First-principles data

Compound; Case; Method; Remark; Average surface M–F_2c bond length [Å]; Mean Bader charge of 2-coordinate fluorine at the surface [e]; Average surface M–F_3c bond length [Å]; Mean Bader charge of 3-coordinate fluorine at the surface [e]; Average surface M–F_5c bond length [Å]; Mean Bader charge of 5-coordinate fluorine at the surface [e]
a free-standing (01-11) film of 6 cation layers cut from hexagonal (P-3m1) La2O3; indexed on a 3.9 × 3.9 × 6.1 Å cell, 2×1 cell, with 3 × (O replaced by 2 F) on each face per 55 Å² cell; r2SCAN+rVV10; not checked against measurements; 2.37; -0.80; 2.53; -0.82; 2.71; -0.83